reaction Ru(tmm)(CO)3* → Ru(tmm)(CO)2* + CO* on Ru(0001) precovered with 7.5 CO per nm², 1.59 nm² cell, tmm: trimethylenemethane | rev-vdW-DF2 (remark: an earlier saddle may be higher) | Ru–C distance in the transition state, breaking bond 3.02 Å | magnitude of the TS imaginary frequency with the slab atoms held fixed 123 cm-1 | Bader charge on the adsorbate in the transition state (net) -0.58 e | ZPVE correction to the forward barrier height -0.04 eV
the reaction Ru(acac)2(CO)* → Ru(acac)2* + CO* on Al/Ru-terminated RuAl(110), acac: acetylacetonate | rev-vdW-DF2 (remark: the barrier may be too low, as DFT didn't follow the whole path) | Ru–C distance in the transition state, breaking bond 3.23 Å | magnitude of the TS imaginary frequency with the slab atoms held fixed 140 cm-1 | Bader charge on the adsorbate in the transition state (net) -2.56 e | ZPVE correction to the forward barrier height 0.01 eV